Computed values

PtRuCuAl$_3$ in Pmm2 by r²SCAN → electron-phonon coupling constant λ 0.339, electrons' mean free path at 300 K 6.782 nm
AlB2-type TiB$_2$ in P6/mmm by GGA-PBEsol → electron-phonon coupling constant λ 0.116, electrons' mean free path at 300 K 40.66 nm
TiV$_2$Mo in Fm$\bar{3}$m by r²SCAN (remark: doubtful) → electron-phonon coupling constant λ 1.905, electrons' mean free path at 300 K 1.082 nm
PtNiCu$_2$Al$_4$ in Pmmm by r²SCAN → electron-phonon coupling constant λ 0.324, electrons' mean free path at 300 K 17.68 nm
Ru$_3$PdAl$_4$ in Pmmm by r²SCAN → electron-phonon coupling constant λ 0.248, electrons' mean free path at 300 K 15.89 nm
HfMo2Si6 in C222 by r²SCAN (remark: doubtful) → electron-phonon coupling constant λ 0.197, electrons' mean free path at 300 K 10.12 nm
Ta2WMoC4 in Pmm2 by r²SCAN → electron-phonon coupling constant λ 1.410, electrons' mean free path at 300 K 2.417 nm
PtAlSi in F$\bar{4}$3m by GGA-PBEsol (remark: doubtful: two programs disagree under PBEsol) → electron-phonon coupling constant λ 0.486